Simulation summary

crystal	symmetry	system	method	final-state relaxation component of ΔBE [eV]
WTi3	Fm-3m, no. 225	Ti 2p photoelectron line, reference: titanium, in space group 194	r²SCAN	0.18